DFT results

* rock-salt silver(I) bromide, Zn_Ag, 1 in 16: GFN1-xTB (tight binding) computed widest gap in the density of states around E_F 1.167 eV, computed E_gap (HOMO-LUMO) 0.000 eV; vs lab value: undoped AgBr (Fm-3m): band gap = 2.7 eV (indirect)
* zinc-blende Si0.5Sn0.5: PBEsol average volume per atom 26.9 Å^3/atom
* InAlO3 (indium aluminum oxide) [R3c], Sn_Al, 1 in 8: PBEsol lattice parameter a 5.214 Å, length of lattice vector c 13.50 Å, mean distance between the dopant and its 6 nearest neighbours 2.068 Å, relative change in volume per atom 3.716 %
* NiPS3, sheet: r2SCAN (remark: doubtful) WF 5.20 eV
* intermetallic CoNiCu [I4mm], (1 1 0) surface plane, 7.1 Å film: r2SCAN total magnetic moment per atom 0.85 μ_B/atom
* GeCSi6 [Cm], (0 1 0) surface plane, 9.1 Å film: r2SCAN mean nearest-neighbour distance 2.113 Å, extent of the slab's atomic coordinates along the surface normal 8.210 Å, shortest interatomic distance d_min 1.792 Å
* Zr2CN [R-3m], O substituting for N, 1 in 7: SevenNet-0 (machine-learned potential) substitutional energy -1.96 eV
* SnSi2Ge3 [P3m1], neutral Ge vacancy (next to 1 Si and 3 Sn), 24-atom cell, from the pure elements: MACE-MPA-0 (machine-learned potential) formation energy E_f 0.69 eV
* Ca2GaTaO6 (calcium gallium tantalum oxide) [I4/m]: PBEsol (remark: doubtful) electron effective mass 0.82 m_e
* intermetallic Li2NaHg [Fm-3m]: AM05 electronic DOS in a window of about ±0.4 eV centered on the Fermi energy 0.452 states/eV per atom
* hcp Ru [P63/mmc], (10-10) surface, 7.1 Å film: PBE electronic DOS in a window of about ±0.2 eV centered on the Fermi energy 1.476 states/eV per atom
* intermetallic Ag9GaSn2 [P-3m1]: PET-MAD-S 1.6 (machine-learned potential) bulk modulus B 72 GPa
* AlB2P3 [P3m1], (11-20) surface plane, 8.5 Å film: PBE E_vac − E_VBM 5.18 eV
* ordered Zr0.5Ti0.5O2 [C2/m]: rigid-ion Morse (force field) average volume per atom 13.5 Å^3/atom
* CuAlCr4S8 [F-43m], neutral S vacancy (next to 3 Cr and 1 Cu), 28-atom cell, from the pure elements: PBE formation energy E_f 2.96 eV
* Th3ScAs4 (thorium scandium arsenide) [Pm-3m]: PET-MAD-S 1.6 (machine-learned potential) average volume per atom 25.9 Å^3/atom
* gallium(III) nitride (GaN), Zn_Ga, 1 in 18: PBEsol substitutional energy 2.45 eV
* manganese(II) sulfide (MnS) [Fm-3m], (0 0 1) surface plane, 7.4 Å film: LDA (remark: not the ground state) total magnetic moment per atom 1.78 μ_B/atom
* PtNiGeSi [Pmc21]: PBEsol computed band gap E_g 0.00 eV
* delafossite AgAlO2 [R-3m], (11-20) surface, 7.2 Å film: HSE06@PBE conduction band minimum below the vacuum level 3.35 eV
* aluminum antimonide (AlSb), (110) slab, about 9 Å thick: HSE06@PBE conduction band minimum below the vacuum level 3.81 eV
* GeBi2Sb2Te7 [P3m1], V_Sb^0 (site 1 of 2), 36-atom cell: LDA computed widest gap in the density of states around E_F 0.403 eV, computed E_gap (HOMO-LUMO) 0.000 eV
* NbWSe2Te2 [P-6m2], P_Se, 1 in 8: PBE+D3(BJ) substitutional energy 0.92 eV
* MoSeTe [R3m], isolated sheet, 1 layer: LDA cleavage energy 0.26 J/m²